{"compound": "InGaO3", "space_group": "Cmc21", "method": "r²SCAN+D3(BJ)", "highest zone-centre vibration of the computed cell [cm⁻¹]": 725.2}
{"compound": "MgZn5SSe5", "space_group": "Pm, monoclinic", "method": "DFT (LDA)", "hole mass (harmonic mean over directions) [m_e]": 0.255}
{"compound": "Ge3S5Se", "space_group": "R3", "method": "r²SCAN+rVV10", "volume [Å³/atom]": 20.4}
{"compound": "AlB3As4", "space_group": "R3m, rhombohedral", "system": "pressure: 4 GPa", "method": "DFT-HSE06", "volume [Å³/atom]": 15.2}